Calculations on Ti₄IrAu (P4/mmm, no. 123) with vdW-DF-C09 yield a density of states within about 0.4 eV of the Fermi level of 0.611 states/eV per atom.
With r2SCAN meta-GGA, we obtain for S substituting for O in Zr3O (R-3c) (1 in 8) a density of states within about 0.4 eV of the Fermi level of 0.564 states/eV per atom.
Calculations on neutral antisite Sb on the Te sublattice (Sb(Te)) in AuSbTe₂ (Cmmm, no. 65) (32-atom cell) with r²SCAN+SOC yield a density of states within about 0.4 eV of the Fermi level of 0.461 states/eV per atom.
With HSE12s, we obtain for a neutral Sn-on-Ag antisite in MgAg2Sn (P4/mmm) (32-atom cell) a density of states within about 0.4 eV of the Fermi level of 0.280 states/eV per atom.
Calculations on Ga₃BiSb₂Se₆Te₃ (P31m, no. 157) with r²SCAN+D3(BJ) yield a density of states within about 0.4 eV of the Fermi level of 0.117 states/eV per atom and an energy of mixing from GaSbSe2Te and GaBiSe2Te in the P3m1 structure of -0.332 meV/atom.
With HISS, we obtain for Hf₂Ni₂Sn (P4₂/mnm, no. 136) a density of states within about 0.4 eV of the Fermi level of 0.286 states/eV per atom.
With mBEEF, we obtain for AlPt₅P (P4/mmm, no. 123) a density of states within about 0.4 eV of the Fermi level of 0.186 states/eV per atom.
Calculations on substitutional Ir on the Pt site (Ir(Pt)) in VPt₃ (Pm3̄m, no. 221) (1 in 24) with r²SCAN+D3(BJ)-ATM (remark: doubtful) yield a density of states within about 0.4 eV of the Fermi level of 0.887 states/eV per atom, a spin polarisation near the Fermi level of 55.74 %, a net spin moment of the cell of 10.51 μB and a largest spin moment on one atom of 1.769 μB.
With GAM, we obtain for Ba substituting for Sr (next to 1 Au and 2 Pd) in Sr8Pd5Au (I-4) (1 in 16) a density of states within about 0.4 eV of the Fermi level of 0.506 states/eV per atom.
Calculations on a neutral H interstitial defect (Hᵢ) in CsPd₂F₅ (C2/c, no. 15) (32-atom cell) with r2SCAN meta-GGA yield a density of states within about 0.4 eV of the Fermi level of 0.247 states/eV per atom.
With r2SCAN meta-GGA, we obtain for TiTaC2 (P2/m) a density of states within about 0.4 eV of the Fermi level of 0.273 states/eV per atom.
Calculations on substitutional Cd on the Cu site (Cd(Cu)) (next to 2 Co, 6 Cu and 6 Ti) in Ti₄CoCu₃ (P4mm, no. 99) (1 in 12) with DFT (PBEsol) yield a density of states within about 0.4 eV of the Fermi level of 0.876 states/eV per atom.
With DFT (PBEsol), we obtain for Mn₂CoCuZn₄ (Pmmm, no. 47) a density of states within about 0.4 eV of the Fermi level of 0.586 states/eV per atom, a spin polarisation near the Fermi level of -40.57 % and a largest spin moment on one atom of 3.003 μB.
With HSEsol, we obtain for CaPt₃P (Pm, no. 6) a density of states within about 0.4 eV of the Fermi level of 0.380 states/eV per atom.
Calculations on SnCo₃Ge₂ (P6/mmm, no. 191) with SOGGA yield a density of states within about 0.4 eV of the Fermi level of 0.581 states/eV per atom.
Calculations on substitutional Fe on the W site (Fe(W)) in tungsten diarsenide (C2/m, no. 12) (1 in 12) with DFT (PBEsol) yield a density of states within about 0.4 eV of the Fermi level of 0.409 states/eV per atom.
Calculations on Zr₃NbTa₂Au₄ (Amm2, no. 38) with HSE06 hybrid DFT yield a density of states within about 0.4 eV of the Fermi level of 0.623 states/eV per atom and an energy of mixing from Nb2TaAu2 and Zr2TaAu2 in the I4/mmm structure of -0.507 meV/atom.
With HSE06 hybrid DFT, we obtain for substitutional As on the Si site (As(Si)) (5-fold site) in SrCuSi₃ (I4mm, no. 107) (1 in 27) a density of states within about 0.4 eV of the Fermi level of 0.194 states/eV per atom.
Calculations on CuAsSe (Pnma, no. 62) with HSE06 hybrid DFT yield a density of states within about 0.4 eV of the Fermi level of 0.050 states/eV per atom.
Calculations on substitutional Hf on the W site (Hf(W)) (site 2 of 2) in W₄Mo₃C₇ (P6̄m2, no. 187) (25% Hf) with DFT (PBEsol) yield a density of states within about 0.4 eV of the Fermi level of 0.326 states/eV per atom.
With MS-PBEl, we obtain for a neutral Rh vacancy (4-fold site) in Rh5NiS8 (I-4m2) (28-atom cell) a density of states within about 0.4 eV of the Fermi level of 0.635 states/eV per atom.
Calculations on Zr₂NbCN₂ (P3̄m1, no. 164) with HSEsol yield a density of states within about 0.4 eV of the Fermi level of 0.251 states/eV per atom.
With DFT-LDA, we obtain for MoPd₆Al (P4/mmm, no. 123) a density of states within about 0.4 eV of the Fermi level of 0.742 states/eV per atom and a largest spin moment on one atom of 0.002 μB.
With rMS-RPBEl, we obtain for substitutional Fe on the Ni site (Fe(Ni)) in B20 nickel monosilicide (P2₁3, no. 198) (1 in 16) (remark: doubtful: the average over energy may be far from the value at the Fermi level itself, and can even change the other way) a density of states within about 0.4 eV of the Fermi level of 0.324 states/eV per atom.
With DFT (PBEsol), we obtain for ZrTi6VN4 (Amm2) a density of states within about 0.4 eV of the Fermi level of 0.542 states/eV per atom.
Calculations on Rh₂NiAl₃ (P4/mmm, no. 123) with DFT-LDA yield a density of states within about 0.4 eV of the Fermi level of 0.392 states/eV per atom.
With HSE06+D3(BJ), we obtain for substitutional I on the S site (I(S)) (site 4 of 10) in Hf₂Zr₂NbS₁₀ (P3m1, no. 156) (1 in 30) a density of states within about 0.4 eV of the Fermi level of 0.241 states/eV per atom.
With r²SCAN+SOC, we obtain for P substituting for Se in Sc2Se (P-3m1) (1 in 9) a density of states within about 0.4 eV of the Fermi level of 1.069 states/eV per atom.
With DFT (PBEsol), we obtain for substitutional Ba on the Cs site (Ba(Cs)) in CsAgCl₃ (I4/mmm, no. 139) (1 in 6) a density of states within about 0.4 eV of the Fermi level of 0.240 states/eV per atom.
Calculations on substitutional Sn on the Mg site (Sn(Mg)) in Mg₄Pd₃In (P4/mmm, no. 123) (1 in 16) with HISS yield a density of states within about 0.4 eV of the Fermi level of 0.272 states/eV per atom.
With r2SCAN meta-GGA, we obtain for PdAu₃In (C2/c, no. 15) a density of states within about 0.4 eV of the Fermi level of 0.277 states/eV per atom.
Calculations on a neutral H interstitial in CaNi5 (P6/mmm) (36-atom cell) with r2SCAN meta-GGA yield a density of states within about 0.4 eV of the Fermi level of 0.982 states/eV per atom, a spin polarisation near the Fermi level of -62.52 %, a net spin moment of the cell of 14.58 μB and a largest spin moment on one atom of 0.611 μB.